Computed values

We ran r2SCAN+U on Sr5Mn5O13 (strontium manganese oxide) [P4/m] and found that its rigidity modulus is 86 GPa and its elastic modulus is 213 GPa.